First-principles data

Al2B3N2P3 (space group No. 8), uniaxially strained by +3% along [010] | MACE-MPA-0 (machine-learned potential) | volume per atom: 12.5 Å3/atom
ordered Sn0.25Si0.75C (space group No. 156), -3% (0001) biaxial strain | GFN1-xTB (tight binding) | volume per atom: 11.2 Å3/atom
HfTiO4 (space group P-4m2) | PBE+U | lowest optical-branch frequency at the BZ center (negative for an imaginary mode): -128.1 cm⁻¹
Sn2VSe6, free-standing 2D crystal, strained +1.5% along both in-plane axes | LDA | net magnetization: 0.08 μ_B/atom